tetragonal Al$_{2}$GaFe$_{3}$ (P4/mmm) / DFT-LDA / DOS near E$_{F}$ (about ±0.2 eV) 1.086 states/eV per atom / DOS spin polarization near E$_{F}$ -73.99 % / largest local spin magnetic moment μ$_{spin}$ 0.853 μ_B
monoclinic InSr$_{2}$SbO$_{6}$ (C2/m) / hybrid DFT (HSE06) / enthalpy of formation -2.2 eV/atom
BaAu2SiSe4 (I222) / PET-OMat-S (machine-learned potential) / Voigt–Reuss–Hill shear modulus 8.49 GPa / Hill Young's modulus E$_{H}$ 22.96 GPa / ν (Hill average) 0.352 / longitudinal wave velocity of the polycrystalline aggregate 2.419 km/s / shear sound speed (polycrystalline) 1.156 km/s / Debye temperature derived from elastic moduli 126.6 K
BaHgGa2Al (I-4m2) / DFT (r2SCAN) / DOS near E$_{F}$ (about ±0.2 eV) 0.293 states/eV per atom
hexagonal Ba$_{3}$BPO$_{3}$ (P6$_{3}$/mmc) / hybrid DFT (HSE06) / calculated E$_{gap}$ 2.3 eV
La2AgCu3 (Pmm2) / HSE03 / DOS near E$_{F}$ (about ±0.2 eV) 0.564 states/eV per atom
Cs4Na2Li2TeSe3 (Fmm2) / PET-OMat-S (machine-learned potential) / shear sound speed (polycrystalline) 1.400 km/s / Debye temperature derived from elastic moduli 143.3 K
D019 WIr3 (P63/mmc) / DFT (PBEsol) / bulk resistivity at room temperature 16 μΩ-cm
monoclinic CaClI (C2/m), +3% uniaxial strain parallel to [001] / rVV10 / atomic volume 35 Å³ per atom
monoclinic PdHf (P2$_{1}$/m) / r²SCAN+SOC / DOS near E$_{F}$ (about ±0.4 eV) 0.597 states/eV per atom
LaAlCN2O2 (P3m1) / DFT-LDA / enthalpy of formation -1.7 eV/atom
marcasite-type iron diselenide (Pnnm) / hybrid DFT (HSE06) / calculated minimum vertical band gap 2.223 eV